Calculated properties

| compound | space group | system | method | remark | result |
|---|---|---|---|---|---|
| Mo6 Ni1 Pt1 | P4/mmm, tetragonal | vanadium replacing molybdenum (next to 8 Mo and 4 Ni), substitution level 1/24 | MACE-MPA-0 (machine-learned potential) | - | ΔE$_{sub}$ -0.25 eV |
| LaCrFeP2 | I-4m2 | Co substituting for Fe, 1 in 5 | DFT (PBEsol) | - | electronic density of states near the Fermi level (within about 0.4 eV) 0.785 states/eV per atom; spin polarization near the Fermi level -16.13 %; total spin moment m$_{s}$ of the cell 11.95 Bohr magnetons; largest on-site spin moment 1.414 Bohr magnetons |
| WMo3S6Se2 | Imm2 | neutral H interstitial, 24-atom cell, from the pure elements | SevenNet-l3i5+D3(BJ) (machine-learned potential) | - | defect formation energy 1.79 eV |
| In3Ga2P5 | Imm2 | (100) surface, 8.0 Å film | WC | doubtful: it includes the strain energy of another functional's geometry | surface energy γ 0.72 J/m^2 |
| TaMoFe4 | P-3m1 | (10-10) surface, 4.0 Å film | HSE06 hybrid DFT | doubtful | E$_{vac}$ − E$_{F}$ 4.10 eV |
| Mo1 Rh2 Zr3 | P4/mmm, tetragonal | neutral v$_\text{Rh}$ defect, pure-element reservoirs, 24-atom supercell | MS-PBEl | doubtful: it includes the strain energy of another functional's geometry | defect formation energy 2.63 eV |
| Co3 Ni1 Pt3(11$\bar{2}$0) slab | R3m, rhombohedral | 6.6 Å thick film | r2SCAN meta-GGA | - | total magnetic moment per atom 1.18 Bohr magnetons per atom |
| Cu1 Fe1 Pd2 | P4/mmm, tetragonal | - | DFT (PBEsol) | - | total magnetic moment per atom 0.87 Bohr magnetons per atom |
| Co1 Pt2 Rh6 | - | film with its surfaces parallel to the (100) planes, thickness: approx. 11 Å, indexing: ordered cell, substitution: Ir for outermost Rh | HISS | - | calculated electronic band gap 0.00 eV |
| damiaoite (PtIn$_{2}$) | - | Mo$_\text{Pt}$ defect, substitution level 1/8 | r2SCAN+SOC | doubtful | electronic density of states near the Fermi level (within about 0.4 eV) 0.419 states/eV per atom |
| Ba8 Ca1 Se3 Te6 | P31m, trigonal | - | DFT (PBEsol) | - | formation energy from the elements -1.83 eV atom⁻¹ |
| Ca5 Ge3 | I4/mcm, tetragonal | - | DFT (PBEsol) | doubtful: the average over energy may be far from the value at the Fermi level itself, and can even change the other way | electronic density of states near the Fermi level (within about 0.4 eV) 0.541 states/eV per atom |
| Sc4AgIn2Ga | R-3m | (10-10) surface, 7.0 Å film | WC | - | E$_{vac}$ − E$_{F}$ 3.25 eV |
| Cd1 Mg2 O7 Zn4 | R3m, rhombohedral | neutral v$_\text{O}$ defect (site 2 of 7), pure-element reservoirs, 42-atom supercell | MACE-MPA-0 (machine-learned potential) | - | defect formation energy 4.32 eV |
| Br2 Sr2 Te1(11$\bar{2}$0) slab | P$\bar{3}$m1, trigonal | 9.5 Å thick film | r2SCAN meta-GGA | - | calculated electronic band gap 3.23 eV |
| Mn2 Rh3 Sb1(10$\bar{1}$0) slab | P$\bar{3}$m1, trigonal | 11.3 Å thick film | DFT (PBEsol) | - | surface energy γ 1.77 J/m^2 |